Simulation summary

formula, space group, system, functional, remark, result
Ag2Cu7, R-3, "Pd at the Cu position (Pd_{Cu}) (next to 6 Ag and 6 Cu), substituted fraction x = 1/28", r2SCAN, -, substitutional energy -0.36 eV
Ca4GeS5, -, "thin (100)-oriented layer, ≈9-Å-thick layer with the outermost Ca substituted by Cd, indices in the ordered crystal's lattice basis", TM, -, valence band maximum below the vacuum level 5.07 eV
Ca5Li, P-1, -, r2SCAN, doubtful, DOS near EF (about ±0.4 eV) 1.087 states/eV per atom
FrI2K(11-20) slab, R-3m, slab thickness = 13.0 Å, r2SCAN, -, calculated minimum direct band gap 3.883 eV
Cd2CsRbSb2, P4mm, -, PBEsol, -, stiffness matrix element C33 25.19 GPa; stiffness matrix element C44 6.76 GPa; VRH Poisson's ratio 0.274; polycrystalline longitudinal elastic wave velocity vl 2.469 km/s; S-wave velocity of the polycrystalline material 1.378 km/s; θD^el 140.4 K
In4Sc2Ag5Pd, I4mm, -, MACE-MPA-0 (machine-learned potential), doubtful: it relaxed to a cell whose proportions differ from the given one's by over 8%, highest phonon frequency at q = 0 for the cell used in the calculation 201.5 1/cm; formation energy referenced to the P4/mmm phases of In2ScPd3 and In2ScAg3 -2.333 meV per atom
InSc6Zn, P4/mmm, -, r2SCAN, -, DOS near EF (about ±0.4 eV) 1.320 states/eV per atom
Hf2PtSi2, P4/mbm, "neutral Pt vacancy, 40-atom cell", r2SCAN, -, DOS near EF (about ±0.4 eV) 0.350 states/eV per atom
Hf4CuZn, P4/mcc, "(101) surface, 5.9 Å film", r2SCAN, -, surface energy γ 1.93 J m-2
L12 Pt3Zr(111) slab, Pm-3m, slab thickness = 4.6 Å, r2SCAN, -, calculated electronic band gap 0.00 eV
InS, -, sheet, PBEsol, doubtful, reciprocal of the direction-averaged inverse hole effective mass 3.886 m0
CaTlSCl, R3m, -, HSE06, -, calculated electronic band gap 3.29 eV
HfS3SeZr, C2/m, -, LDA, -, calculated minimum direct band gap 0.646 eV
Ba2PoMnO6, Fm-3m, -, PBEsol, not the ground state, calculated electronic band gap 1.10 eV
Co2PtRh, P4/mmm, "neutral missing Rh atom (V_{Rh}), cell size N_atoms = 32", r2SCAN, -, DOS near EF (about ±0.4 eV) 0.862 states/eV per atom; spin polarization around the Fermi energy -60.50 %; total spin moment ms of the cell 43.81 Bohr magnetons; largest local spin magnetic moment μ_spin 2.256 Bohr magnetons
CoGdSi3, Fmm2, -, HSE06, -, calculated electronic band gap 0.00 eV